First-principles data

r²SCAN predicts that a two-dimensional (2D) nanosheet of PbS₂Se₂Sn₃ (remark: doubtful: it includes the strain energy of another functional's geometry) has an enthalpy of mixing from the two-dimensional end members Sn₂SSe and Pb₂SSe of the same structure type of 3.430 meV per atom.